The recoil ejection of HfCl4 from the surface of bare a-HfO2 modified by 2:1 Cl-for-O replacement (7.5/nm²) (kick along the outward normal to the entire HfCl4 group with the ligands it shares with neighbours, 2 Hf–Cl and 1 Cl–Hf surface bonds, Hf 1.39 Å beneath the top atom, cell area 1.19 nm², 0 K) was studied in r2SCAN meta-GGA (remark: a learned potential made the glass), where its mean length of its Hf-Cl bonds to the surface (before the kick) equals 2.62 Å, its length of its Cl-Hf bond to the surface (before the kick) equals 2.47 Å, its mean Hf-Cl bond length within the group (before the kick) equals 2.41 Å, its total Bader charge of the group (before the kick) equals -0.04 e, its Bader charge of the kicked Hf (before the kick) equals 2.36 e and its mean Bader charge of the Cl bonded to it (before the kick) equals -0.67 e.